Computed values

KLaTi2O6 in I-42m | DFT (PBEsol) | lowest optical phonon at the zone centre (negative if imaginary) -56.52 cm⁻¹
TiMo in Cmmm | r2SCAN meta-GGA | density of states within about 0.2 eV of the Fermi level 1.040 states/eV per atom | mean Fermi velocity 4.941 10⁵ m/s
trigonal Sn2GeSi in No. 156 | DFT (PBEsol) | density of states within about 0.4 eV of the Fermi level 0.166 states/eV per atom
tetragonal thallium gallium ditelluride in No. 140 | WC | calculated widest gap near the Fermi level 0.476 eV | calculated gap between filled and empty levels 0.476 eV; vs experiment: band gap 1.2 eV (indirect)
monoclinic In3AlGa2S3Se3 in No. 8, 2D sheet, 1 layer thick | PBE0@PBE | calculated smallest direct gap 2.902 eV
rhombohedral WSiC2 in No. 160, Si-site B, substituted fraction x = 1/7 | optB88-vdW | density of states within about 0.4 eV of the Fermi level 0.362 states/eV per atom
orthorhombic PtNiGe2 in No. 26, (010) facet, 12.1 Å slab | DFT (PBE) | work function 4.7 eV
MgCd3I8, 2D sheet | DFT (PBE) | electron affinity 4.0 eV